nitrosyl fluoride (NOF) (space group No. 62)
functional: BSE on r2SCAN
linear dichroism in N K-edge XAS: 25.55 Mb
E_CBM − E_peak for the first N K-edge XANES peak (BSE): 6.9 eV